DFT results

Formula  Space group  Theory  Computed least direct gap [eV]  Computed band gap with spin-orbit coupling [eV]
lanthanum titanium oxynitride (LaTiO2N)  I212121, no. 24  HSE06  2.32  2.28